Computed values

GGA-PBEsol run on RhCoPt2(11-20) surface in R-3m, #166, t_film = 8.1 Å finished: magnetic moment = 0.6 μB/atom
revTPSS run on RuWO5 in Pmma, #51, point defect Va_O (q = 0) (next to 2 Ru and 1 W), periodic cell with 28 atoms finished: density of states within about 0.4 eV of the Fermi level = 0.227 states/eV per atom